Simulation summary

## GaAuLi2 (space group F-43m, no. 216)
r2SCAN results
density of electronic states g(E) within roughly 0.2 eV on either side of the Fermi level: 0.284 states/eV per atom
avg. Fermi velocity vF: 10.83 10⁵ m/s
polarization-averaged intraband plasma energy: 7.845 eV
⟨ρλ⟩ (orientational average): 8.976 10⁻¹⁶ Ω m²